{"compound": "AuSn4Sb2", "space_group": "C2/m", "system": "197Au Mössbauer spectrum", "method": "r²SCAN+rVV10", "quadrupole splitting (Au) [mm/s]": -1.20, "field gradient Vzz (Au) [×10²¹ V/m²]": -10.9, "field gradient's asymmetry (Au)": 0.47}
{"compound": "K2AmTeO6", "space_group": "#225", "method": "r²SCAN", "field gradient Vzz (K) [×10²¹ V/m²]": 0.036, "field gradient's asymmetry (K)": 0.00, "quadrupole coupling size (K) [MHz]": 0.053, "highest NQR line (K) [MHz]": 0.027, "field gradient Vzz (Te) [×10²¹ V/m²]": -4.67, "field gradient's asymmetry (Te)": 0.00}
{"compound": "MgIr2Si2", "space_group": "#139", "method": "r²SCAN", "field gradient Vzz (Ir) [×10²¹ V/m²]": 5.97, "field gradient's asymmetry (Ir)": 0.00}
{"compound": "Ti5FeCo4", "space_group": "P4/mmm", "method": "r²SCAN + spin-orbit coupling", "orbital moments (spins along c, Fe) [μB]": 0.024, "orbital moments (spins along a, Fe) [μB]": 0.023}
{"compound": "aluminum vanadate", "space_group": "#2", "system": "vanadium on the aluminum site, on the 2i (0.25, 0.8, 0.09) site", "method": "r²SCAN with HSE06 band edges", "zero phonon line (hole capture at charge 0) [eV]": 2.56, "relaxation energy (hole capture at charge 0) [eV]": 0.58, "mean phonon energy (hole capture at charge 0) [meV]": 99, "emission peak if radiative (hole capture at charge 0) [eV]": 1.98, "emission width at 300 K (hole capture at charge 0) [eV]": 0.58}
{"compound": "Ba2CaUO6", "space_group": "C2/m", "system": "O vacancy, site 8j at 0.04 0.26 0.31", "method": "HSE", "remark": "further charges may be stable", "transition level above valence band (+2/+1) [eV]": 2.32, "transition level below conduction band (+2/+1) [eV]": 1.79, "transition level above valence band (+1/0) [eV]": 3.09, "transition level below conduction band (+1/0) [eV]": 1.03}
{"compound": "MnRhCuGa", "space_group": "#216", "method": "r²SCAN + spin-orbit coupling", "magnetic anisotropy constant [MJ/m³]": 0.15, "magnetic anisotropy energy [meV per magnetic atom]": 0.049}
{"compound": "Cu2CdSiTeS3", "space_group": "#8", "method": "r²SCAN", "rms displacement at 298 K (Si, a) [Å]": 0.087, "rms displacement at 298 K (Si, b) [Å]": 0.090, "rms displacement at 298 K (Si, c) [Å]": 0.087, "rms displacement at 298 K (Te, a) [Å]": 0.096, "rms displacement at 298 K (Te, b) [Å]": 0.102, "rms displacement at 298 K (Te, c) [Å]": 0.108}
{"compound": "CaLa3N4", "space_group": "#221", "method": "r²SCAN", "Curie temperature [K]": 100, "magnon bandwidth [meV]": 729, "spin wave stiffness [meV Å²]": 1440, "exchange stiffness [pJ/m]": 3.8}
{"compound": "La3AgSiSe7", "space_group": "#173", "method": "r²SCAN", "hole polaron mass [m_e]": 1.5}
{"compound": "La2RuZnC", "space_group": "#123", "method": "r²SCAN", "lowest plasmon [eV]": 7.89}
{"compound": "orthorhombic SiSe2(110) grown on cubic Cu3TaSe4(100)", "method": "r²SCAN+rVV10", "work of separation [J/m²]": 0.20, "interface dipole [eV]": -1.41}
{"compound": "FePd12Cu3", "space_group": "#123", "method": "r²SCAN + spin-orbit coupling", "orbital moments (spins along c, Fe) [μB]": 0.066, "orbital moments (spins along a, Fe) [μB]": 0.062}
{"compound": "Cu2HgSnTe2S2", "space_group": "#5", "method": "GW (G0W0 from HSE06)", "theoretical band gap [eV]": 0.66}
{"compound": "LiScSiO4", "space_group": "Pnma", "system": "at 300 K", "method": "r²SCAN", "median lifetime (heat carriers) [ps]": 5.0}
{"compound": "Y3Co2Pd", "space_group": "#123", "method": "r²SCAN + spin-orbit coupling", "magnetic anisotropy constant [MJ/m³]": -0.13, "magnetic anisotropy energy [meV per magnetic atom]": -0.051}
{"compound": "CuIrSiS4", "space_group": "#74", "method": "r²SCAN", "field gradient's asymmetry (Cu)": 0.05}
{"compound": "M-yttrium tantalate", "space_group": "#15", "system": "titanium substituting for tantalum, at the chemical potential limit most favorable to the defect", "method": "r²SCAN with HSE06 band edges", "formation energy with Fermi level at valence band top (charge +2) [eV]": 0.04}
{"compound": "Ca6NiAs2", "space_group": "#189", "method": "r²SCAN+rVV10", "plasma frequency [eV]": 1.27, "rms Fermi velocity [×10⁵ m/s]": 2.22, "resistivity times mean free path [×10⁻¹⁶ Ω m²]": 82.9, "lowest plasma frequency [eV]": 0.34, "highest plasma frequency [eV]": 2.15, "resistivity times mean free path along best axis [×10⁻¹⁶ Ω m²]": 30.6}
{"compound": "Ba6Rh2PdAu", "space_group": "#146", "system": "197Au nuclear gamma resonance (NGR) spectrum", "method": "r²SCAN", "quadrupole splitting (Au) [mm/s]": -1.27, "field gradient Vzz (Au) [×10²¹ V/m²]": -12.0, "field gradient's asymmetry (Au)": 0.00}
{"compound": "Sc3FeZn2", "space_group": "#123", "method": "r²SCAN + spin-orbit coupling", "magnetic anisotropy constant [MJ/m³]": -0.040, "magnetic anisotropy energy [meV per magnetic atom]": -0.026}
{"compound": "Y2CoGa", "space_group": "#38", "method": "r²SCAN", "mean spins by Hirshfeld partitioning (Co) [μB]": 1.42}
{"compound": "GeAs4Te7", "space_group": "#164", "method": "r²SCAN + spin-orbit coupling", "remark": "The undoped crystal's own electrons and holes change the coefficient by 10 μV/K or more up to 10¹⁸ per cm³ at 300 K, up to 10¹⁹ at 600 K and up to 10²⁰ at 900 K, and the second set's often at heavier doping and lower temperature too. Those values, of which some even have their sign reversed, hang on the gap, and on giving electrons and holes the same relaxation time. r2SCAN usually makes a gap too narrow", "undoped Seebeck coefficient with scattering by density of states (600 K) [μV/K]": -65, "undoped Seebeck coefficient with scattering by density of states (900 K) [μV/K]": -38}
{"compound": "MoN on β-Ga2O3(100)", "method": "r²SCAN", "interface energy [J/m²]": -0.37}